the gas-phase reaction WMeF5 → WF5 + Me was studied in r²SCAN-D4//PBE0-D3(BJ), where its reaction enthalpy for bond cleavage at 298 K equals 209.4 kJ mol⁻¹.

the gas-phase reaction InCl2(NCO) → InCl2 + NCO was studied in r²SCAN-D4//PBE0-D3(BJ) (remark: not checked against measurements), where its reaction enthalpy for bond cleavage at 298 K equals 323.0 kJ mol⁻¹.

the gas-phase reaction SiH3F → SiH2F + H was studied in ωB97M(2)//PBE0-D3(BJ), where its reaction enthalpy for bond cleavage at 298 K equals 395.0 kJ mol⁻¹.

the gas-phase reaction GeFCl3 → GeCl3 + F was studied in r²SCAN-D4//PBE0-D3(BJ), where its reaction enthalpy for bond cleavage at 298 K equals 487.0 kJ mol⁻¹.

Within CCSD(T)//PBE0-D3(BJ), the gas-phase reaction Hf(SiH3)(NMe2)3 → Hf(SiH3)(NMe2)2 + NMe2 (remark: not checked against measurements) is found to have a reaction enthalpy for bond cleavage at 298 K of 431.3 kJ mol⁻¹.

the gas-phase reaction AlCl2(NEt2) → AlCl2 + NEt2 was studied in CCSD(T)//PBE0-D3(BJ) (remark: not checked against measurements), where its reaction enthalpy for bond cleavage at 298 K equals 391.7 kJ mol⁻¹.

the gas-phase reaction SeCl(OEt) → SeCl + OEt was studied in r²SCAN-D4//PBE0-D3(BJ) (remark: not checked against measurements), where its reaction enthalpy for bond cleavage at 298 K equals 215.2 kJ mol⁻¹.

the gas-phase reaction Pd(CO)4 → Pd(CO)3 + CO was studied in CCSD(T)//PBE0-D3(BJ) (remark: not checked against measurements), where its reaction enthalpy for bond cleavage at 298 K equals 42.4 kJ mol⁻¹.

Within PBE0-D3(BJ), the gas-phase reaction AsCl2(NEtMe) → AsCl2 + NEtMe (remark: not checked against measurements) is found to have a reaction enthalpy for bond cleavage at 298 K of 239.1 kJ mol⁻¹ and an entropy of reaction, ΔS_rxn (T = 298 K, P = 1 bar) of 190 J/(mol K).

the gas-phase reaction ZrF4(CO) → ZrF4 + CO was studied in CCSD(T)//PBE0-D3(BJ) (remark: not checked against measurements), where its reaction enthalpy for bond cleavage at 298 K equals 26.8 kJ mol⁻¹.

Within r²SCAN-D4//PBE0-D3(BJ), the gas-phase reaction IrF2 → IrF + F (remark: not checked against measurements; spin-orbit coupling is treated only roughly) is found to have a reaction enthalpy for bond cleavage at 298 K of 504.1 kJ mol⁻¹.

Within ωB97M(2)//PBE0-D3(BJ), the gas-phase reaction CuCp → Cu + Cp (remark: not checked against measurements) is found to have a reaction enthalpy for bond cleavage at 298 K of 252.2 kJ mol⁻¹.

Within r²SCAN-D4//PBE0-D3(BJ), the gas-phase reaction Ti(NMe2)3(OAc) → Ti(NMe2)3 + OAc (remark: not checked against measurements) is found to have a reaction enthalpy for bond cleavage at 298 K of 465.5 kJ mol⁻¹.

Within r²SCAN-D4//PBE0-D3(BJ), the gas-phase reaction TiMe(NMe2)3 → TiMe(NMe2)2 + NMe2 (remark: not checked against measurements) is found to have a reaction enthalpy for bond cleavage at 298 K of 334.3 kJ mol⁻¹.

the gas-phase reaction MoCp(CO)2(NO) → Mo(CO)2(NO) + Cp was studied in ωB97M-V//PBE0-D3(BJ) in PySCF (remark: not checked against measurements; unsure, as CCSD(T) disagrees), where its reaction enthalpy for bond cleavage at 298 K equals 507.7 kJ mol⁻¹.

the gas-phase reaction BH2Me → BH2 + Me was studied in ωB97M-V//PBE0-D3(BJ) (remark: not checked against measurements), where its reaction enthalpy for bond cleavage at 298 K equals 450.5 kJ mol⁻¹, its ΔG (298 K, 1 bar) equals 408 kJ mol⁻¹, its ΔG (500 K, 1 bar) equals 379 kJ mol⁻¹ and its ΔG (700 K, 1 bar) equals 349 kJ mol⁻¹.

the gas-phase reaction SiCl3(dmp) → SiCl3 + dmp (dmp: 3-dimethylaminopropyl) was studied in PBE0-D3(BJ) (remark: not checked against measurements), where its reaction enthalpy for bond cleavage at 298 K equals 369.4 kJ mol⁻¹ and its entropy of reaction, ΔS_rxn (T = 298 K, P = 1 bar) equals 214 J/(mol K).

Within PBE0-D3(BJ), the gas-phase reaction SiCl2(OiPr)2 → SiCl(OiPr)2 + Cl is found to have a reaction enthalpy for bond cleavage at 298 K of 474.3 kJ mol⁻¹ and an entropy of reaction, ΔS_rxn (T = 298 K, P = 1 bar) of 156 J/(mol K).

the gas-phase reaction Y(iPrCp)3 → Y(iPrCp)2 + iPrCp was studied in r²SCAN-D4//PBE0-D3(BJ) (remark: not checked against measurements), where its reaction enthalpy for bond cleavage at 298 K equals 377.5 kJ mol⁻¹.

the gas-phase reaction Ge(vinyl)4 → Ge(vinyl)3 + vinyl was studied in ωB97M(2)//PBE0-D3(BJ) (remark: not checked against measurements), where its reaction enthalpy for bond cleavage at 298 K equals 366.2 kJ mol⁻¹.

Within r²SCAN-D4//PBE0-D3(BJ), the gas-phase reaction GeH3F → GeH2F + H is found to have a reaction enthalpy for bond cleavage at 298 K of 340.9 kJ mol⁻¹.

Within CCSD(T)//PBE0-D3(BJ), the gas-phase reaction Ru(EtCp)Et(CO)2 → RuEt(CO)2 + EtCp (remark: not checked against measurements) is found to have a reaction enthalpy for bond cleavage at 298 K of 397.2 kJ mol⁻¹.

the gas-phase reaction SnH(NMe2)3 → SnH(NMe2)2 + NMe2 was studied in ωB97M-V//PBE0-D3(BJ) (remark: not checked against measurements), where its reaction enthalpy for bond cleavage at 298 K equals 247.6 kJ mol⁻¹, its ΔG (298 K, 1 bar) equals 188 kJ mol⁻¹, its ΔG (500 K, 1 bar) equals 146 kJ mol⁻¹ and its ΔG (700 K, 1 bar) equals 104 kJ mol⁻¹.

Within r²SCAN-D4//PBE0-D3(BJ), the gas-phase reaction Ti(nPr)(NMe2)3 → Ti(NMe2)3 + nPr is found to have a reaction enthalpy for bond cleavage at 298 K of 246.8 kJ mol⁻¹.